Simulation summary

Formula; Symmetry; Case; Theory; Remark; Result
β-Ga2O3; C2/m; interstitial H next to interstitial O; HSE06; -; "E_b for Fermi level at the host's own trapped hole's level (positive = bound) -0.24 eV; E_b for Fermi level in the middle of the gap (positive = bound) 0.32 eV; E_b for Fermi level at the conduction band minimum (positive = bound) 1.79 eV"
diamond cubic Si; Fd-3m; B on Si's site next to Sn on Si's site; r²SCAN; -; E_b for B_{Si}^1- + Sn_{Si}^0 → (B_{Si}-Sn_{Si})^1- (positive = bound) 0.18 eV
monoclinic hafnium(IV) oxide; -; Zr_{Hf}-V_{Hf}; HSE06; "the host may rearrange around Zr_Hf–v_Hf(-1); the host may rearrange around v_Hf(-1)"; E_b for Zr_{Hf}^0 + V_{Hf}^1- → (Zr_{Hf}-V_{Hf})^1- (positive = bound) 0.09 eV
zinc blende gallium monoarsenide; F-43m, No. 216; Mg_{Ga}-O_{As}; HSE06; the host may rearrange around O_As(-1); E_b for Mg_{Ga}^1- + O_{As}^1- → (Mg_{Ga}-O_{As})^2- (positive = bound) 0.81 eV